compound	symmetry	system	theory	remark	result
Ru4VSc3	R-3m, No. 166	-	DFT-PBEsol	-	N(E) within ~0.4 eV of EF 0.643 states/eV per atom
Hf2Zn3Al3	Pmmm	Ga substituting for Zn (next to 4 Al, 4 Hf and 4 Zn), 1 in 12	DFT-PBEsol	-	N(E) within ~0.4 eV of EF 0.278 states/eV per atom
CoFeP4	P2/m, No. 10	point defect V_Fe⁰, 24 atoms/cell	WC	-	N(E) within ~0.4 eV of EF 0.274 states/eV per atom; electron spin polarization in an energy window around EF 2.13 %; net spin magnetization integrated over the cell 0.388 Bohr magnetons; largest local spin magnetic moment μ_spin 0.144 Bohr magnetons
Pd3ScCa2As4	P-4m2, No. 115	point defect Ti_Sc, substituted fraction x = 1/4	BEEF-vdW	-	N(E) within ~0.4 eV of EF 0.365 states/eV per atom
Al3Pt4MgCa2	P-4m2, No. 115	point defect V_Pt⁰ (site 3 of 3), 40 atoms/cell	DFT (LDA)	-	N(E) within ~0.4 eV of EF 0.451 states/eV per atom
Ga2ZrSc2	P4/mbm, No. 127	-	DFT (LDA)	-	N(E) within ~0.4 eV of EF 1.144 states/eV per atom
SnMnSe4	C2/m, No. 12	-	DFT (LDA)	-	N(E) within ~0.4 eV of EF 0.404 states/eV per atom; electron spin polarization in an energy window around EF -5.02 %; largest local spin magnetic moment μ_spin 2.931 Bohr magnetons
Fe6Co3Pt2Ni	P4mm	Cu substituting for Co (14-fold site), 16.7% Cu	DFT-PBEsol	-	N(E) within ~0.4 eV of EF 0.905 states/eV per atom; electron spin polarization in an energy window around EF -50.05 %; net spin magnetization integrated over the cell 43.43 Bohr magnetons; largest local spin magnetic moment μ_spin 2.892 Bohr magnetons
CuFr2F5	P4/mmm, No. 123	-	DFT-PBEsol	doubtful: the cell's symmetry or starting geometry may have kept it from a lower structure	N(E) within ~0.4 eV of EF 0.298 states/eV per atom; electron spin polarization in an energy window around EF 63.57 %
VPd3	Pm-3m	Mo substituting for V, 25% Mo	DFT-PBEsol	doubtful: the average over energy may be far from the value at the Fermi level itself, and can even change the other way	N(E) within ~0.4 eV of EF 0.988 states/eV per atom; electron spin polarization in an energy window around EF 72.00 %
Ca4MgAg3	P4/mmm	Li substituting for Ag (site 2 of 3), 1 in 12	vdW-DF2	-	N(E) within ~0.4 eV of EF 0.766 states/eV per atom
Ge3Te4	R-3m, No. 166	point defect Co_Ge (site 1 of 2), substituted fraction x = 1/12	DFT-HSE06	-	N(E) within ~0.4 eV of EF 0.386 states/eV per atom